{"formula": "Hf2SiPTe2", "sg": "P-4m2", "xc": "DFT (LDA)", "energy of formation [eV/atom]": -0.87}
{"formula": "CuNi", "sg": "No. 156", "case": "at 8 GPa", "xc": "MEAM (force field)", "volume [Å³/atom]": 10.9}
{"formula": "CoNiCuAl2", "sg": "P3m1", "case": "at 3 GPa", "xc": "DFT-PBEsol", "volume [Å³/atom]": 12.7}
{"formula": "TiHf2S2Se4", "sg": "P3m1", "case": "at 0.5 GPa", "xc": "rVV10", "remark": "doubtful: the gap is so narrow that the bands may be crossed or inverted", "calculated band gap [eV]": 0.06}
{"formula": "anti-La2O3-type trimagnesium dinitride", "case": "biaxial ε_∥ = -1.5%, (11-20) plane", "measured": "unstrained Mg3N2 (anti-bixbyite, Ia-3): band gap 2.8 eV", "xc": "r2SCANh", "calculated band gap [eV]": 3.09}
{"formula": "AgLaO8SSe", "sg": "No. 156", "case": "biaxial ε_∥ = +1.2%, (0001) plane", "xc": "DFT-HSE06", "lattice constant a [Å]": 5.439, "lattice constant c [Å]": 7.584, "density [g/cm³]": 4.151, "mean distance to the nearest neighbour [Å]": 1.713, "shortest distance from S to its first shell of neighbours [Å]": 1.471, "longest distance from S to its first shell of neighbours [Å]": 1.472}
{"formula": "AlRuSe6Sr2", "sg": "No. 225", "xc": "DFT-PBEsol", "reflectance at 589 nm [%]": 41.78, "refractive index at 589 nm": 1.962, "extinction coefficient at 589 nm": 2.170, "refractive index at 193 nm": 1.656, "extinction coefficient at 193 nm": 1.653}
{"formula": "SeTeTlY", "sg": "No. 187", "xc": "DFT-r2SCAN", "hole mass (harmonic mean over directions) [m_e]": 0.270, "shear modulus (Hill average) [GPa]": 21.13, "Young's modulus (Hill average) [GPa]": 53.44, "elastic constant C11 [GPa]": 65.52, "elastic constant C12 [GPa]": 23.35}